Crystal; Functional; Reaction entropy at 298 K and 1 bar [J/(mol K)]; Zero-point contribution to the reaction enthalpy [kJ/mol]
homogeneous gas reaction in which RhCl(PF3) oxidatively adds HF to afford RhHClF(PF3); ωB97X-D3(BJ); -142.5; 4.8